DFT results

formula	space group	method	formation energy [eV per atom]
double perovskite tricalcium tellurate	-	HSE06 hybrid DFT	-2.43
ThRu3Si2	P6/mmm	DFT (PBEsol)	-0.75